Simulation summary

| compound | space group | system | theory | remark | mean electron effective mass [m_e] | lab value |
|---|---|---|---|---|---|---|
| barium strontium zirconium oxide (BaSrZr2O6) | #25 | +0.75% (001) biaxial strain | LAK | - | 0.55 | - |
| theta-aluminum(III) oxide | - | uniaxially strained by +1.5% along [010] | DFT (PBE) | - | 0.36 | - |
| hexagonal cadmium monosulfide | - | - | DFT (PBEsol) | - | 0.12 | electron mass = 0.21 m_e (average weighted mass) |
| S3SeW2 | #156 | +3% [11-20] uniaxial strain, lateral dimensions fixed | GFN1-xTB (tight binding) | - | 0.56 | - |
| magnesium monosulfide | #186 | - | DFT (r2SCAN) | - | 0.28 | - |
| K3NaCr2O8 | P-3m1 | +3% uniaxial strain along [0001] | DFT (PBEsol) | doubtful | 4.88 | - |
| copper aluminum platinum fluoride (CuAlPt2F12) | #2 | - | optB88-vdW | doubtful | 2.63 | - |
| MgPbSSe | #160 | - | rSCAN | - | 0.30 | - |